[HSE] orthorhombic NiCu3Co6Ru6 (No. 42) (remark: doubtful: it includes the strain energy of another functional's geometry): ΔE_mix vs. Pmm2 Ru3Co3Cu2 and Pmm2 Ru3Co3Ni2 = 6.725 meV atom⁻¹